| formula | case | theory | remark | 0 K bond dissociation energy [eV] |
|---|---|---|---|---|
| dissociation of gaseous YF into Y and F atoms | - | r2SCAN-D4//ωB97X-D3(BJ) | not checked against measurements; an atom's spin-orbit lowering may be too small | 6.63 |
| gas-phase IrHF fragmenting into IrH and atomic fluorine | - | B2GP-PLYP-D3(BJ)//ωB97X-D3(BJ) | not checked against measurements; a ground state's spin is unsure | 3.86 |
| gas-phase dissociation BCl2(OPh) → BCl2 + OPh | - | PBE0-D3(BJ)//ωB97X-D3(BJ) | not checked against measurements | 4.74 |
| gas-phase dissociation c-C4H2F4 → C4HF4 (SMILES FC1(F)[C]=CC1(F)F) + H | parent molecule: 3,3,4,4-tetrafluorocyclobutene | r2SCAN-D4//ωB97X-D3(BJ) | not checked against measurements | 4.75 |
| the gas-phase dissociation NHSiMe3 → SiMe3 + NH | parent molecule: trimethylsilylaminyl radical | ωB97M-V//ωB97X-D3(BJ) | not checked against measurements | 4.01 |
| gas-phase Ti(O)H fragmenting into TiO and atomic hydrogen | - | B2GP-PLYP-D3(BJ)//ωB97X-D3(BJ) | not checked against measurements | 2.42 |
| gas-phase SiFClBr fragmenting into SiFCl and atomic bromine | - | B2GP-PLYP-D3(BJ)//ωB97X-D3(BJ) | not checked against measurements | 2.07 |
| gas-phase GeH2Br fragmenting into GeH2 and atomic bromine | - | ωB97M-V//ωB97X-D3(BJ) | not checked against measurements | 2.33 |
| gas-phase SiClBrI2 fragmenting into SiBrI2 and atomic chlorine | - | r2SCAN-D4//ωB97X-D3(BJ) | not checked against measurements | 4.21 |
| Si + CF3 dissociation channel of the isolated Si(CF3) molecule | - | CCSD(T)//ωB97X-D3(BJ) | not checked against measurements | 2.82 |
| gas-phase dissociation MoEtCl4 → MoEtCl3 + Cl | - | B2GP-PLYP-D3(BJ)//ωB97X-D3(BJ) | not checked against measurements | 2.27 |
| gas-phase dissociation PhCHO → C7H5O (SMILES O=[C]c1ccccc1) + H | parent molecule: benzaldehyde | ωB97M-V//ωB97X-D3(BJ) | not checked against measurements | 3.84 |
| gas-phase dissociation SiF3(NEtMe) → SiF2(NEtMe) + F | - | PBE0-D3(BJ)//ωB97X-D3(BJ) | not checked against measurements | 6.71 |
| gas-phase dissociation AlMe(acac) → Al(acac) + CH3 | acac: acetylacetonato | ωB97M-V//ωB97X-D3(BJ) | not checked against measurements | 1.76 |
| the gas-phase dissociation Mo(NtBu)(OH)2 → Mo(NtBu)(OH) + OH | - | B2GP-PLYP-D3(BJ)//ωB97X-D3(BJ) | not checked against measurements; a ground state's spin is unsure | 4.38 |
| the gas-phase dissociation FeBr2(CO)2 → FeBr(CO)2 + Br | - | r2SCAN-D4//ωB97X-D3(BJ) | not checked against measurements; a ground state's spin is unsure | 2.57 |